formula & space group & case & method & result \\
\hline
orthorhombic CsInTe & Cmcm & - & HSE06 & N(E) within ~0.2 eV of E_F 0.040 states/eV per atom \\
trigonal Ca2Au2AsSb & P3m1 & (0001) biaxial strain, ε = +2% & PBEsol & N(E) within ~0.2 eV of E_F 0.071 states/eV per atom; strain energy per atom 8.414 meV per atom; avg. in-plane stress (+ = tension) 2.799 GPa \\